SrZn2O3 (Pmn21) by r2SCAN -> bulk modulus B0 111 GPa
hexagonal TbCu2Al3 (P6/mmm) by r2SCAN -> bulk modulus B0 109 GPa
rhombohedral Sr2NiGa (R3m) by r2SCAN -> bulk modulus B0 24 GPa
orthorhombic ZrVFe (Amm2) by r2SCAN -> bulk modulus B0 125 GPa
monoclinic Y5SiSe5 (C2/m) by r²SCAN+rVV10 -> bulk modulus B0 67 GPa
Hf2TiO6 (C2/m) by r²SCAN+U -> bulk modulus B0 234 GPa
orthorhombic Ta4Ni9Cu3 (Pmm2) by PBEsol -> bulk modulus B0 233 GPa
MgHf(BO3)2 (R-3) by r²SCAN+rVV10 -> bulk modulus B0 157 GPa
orthorhombic CdZn2O3 (Cmc21) by r2SCAN -> bulk modulus B0 135 GPa
Nb2CP MAX phase by r2SCAN -> bulk modulus B0 233 GPa
monoclinic Sc4Te2Se3 (C2/m) by r2SCAN -> bulk modulus B0 59 GPa
monoclinic Ag2ZnGeTe3Se (Cm) by r²SCAN+rVV10 -> bulk modulus B0 50 GPa
tetragonal CaV4O9 (P4/n) by r²SCAN+U -> bulk modulus B0 65 GPa
tetragonal Ta4Ru (I4/m) by r2SCAN -> bulk modulus B0 230 GPa
trigonal LaAl2Ge2 (P-3m1) by r2SCAN -> bulk modulus B0 73 GPa
monoclinic NbVO4 (P21/c) by r²SCAN+U -> bulk modulus B0 219 GPa